First-principles data

Formula, Symmetry, Functional, Result
rhombohedral NbTeCl, R3m, r2SCAN+rVV10, atomic volume 23.7 Å3/atom
monoclinic NaAsSe2, Cc, r2SCAN+rVV10, volumetric mass density 4.12 g/cm^3; energy relative to the most stable decomposition products -34 meV per atom; cohesive energy (E_coh) 3.04 eV atom⁻¹
A-type lanthanum oxide, -, r2SCAN, energy released on reaction with ice 0.67 eV per molecule
rhombohedral LaCrF6, R-3, "a learned potential, at 300 K with vibrations, on a structure that the potential relaxed and DFT didn't", volume at 300 K from a machine-learned potential including vibrational effects 11.83 Å3/atom
cubic Ru2ZrGa, Fm-3m, PBEsol, magnetization M 0.00 μ_B/atom
Na2TiO3, C2/c, HSE06, calculated E_gap 5.40 eV
orthorhombic Re3AlSi3B2, Amm2, time-dependent LDA, main EELS peak energy (TDDFT) 23.2 eV
rhombohedral LiSbTe2, R-3m, r2SCAN+rVV10, atomic volume 28.1 Å3/atom